DFT results

[HSE06 hybrid DFT] baddeleyite (ZrO2), calcium-titanium pair (CaZr–TiZr), charge -1, spin 1/2, about C1 symmetry, nucleus: Ti with 6 O at 1.84 to 2.15 Å, part of the defect, 2.83 Å from the atom with the most spin (remark: not checked against measurements; this charge is never the stable one): quadrupole coupling eQVzz/h of ⁴⁷Ti = -18.2 MHz, field-gradient asymmetry η = 0.62